Calculated properties

## non-crystalline InGaZnO₄ formed by cooling at 3 kelvin per picosecond, O atom (bonded to 1 In and 2 Ga at 1.85 to 2.19 Å) (the lower in coupling of 2 such), melt-quench model no. 5, without defects
LAK on r2SCAN geometries results
remark: such values missed their lab check; a learned potential made the glass
¹⁷O quadrupole coupling C_Q (eQV_zz/h): 5.13 MHz